First-principles data

gaseous WPhF5, name: pentafluoro(phenyl)tungsten
functional: binary-encounter-Bethe (BEB) theory on G0W0 levels//ωB97X-D3(BJ)
remark: not checked against measurements
electron-impact ionization rate coefficient (Maxwellian electrons, kT = 2 eV): 3.7e-16 m³/s
electron-impact ionization rate coefficient (Maxwellian electrons, kT = 3 eV): 3.2e-15 m³/s
electron-impact ionization rate coefficient (Maxwellian electrons, kT = 5 eV): 2.3e-14 m³/s
electron-impact ionization rate coefficient (Maxwellian electrons, kT = 10 eV): 1.3e-13 m³/s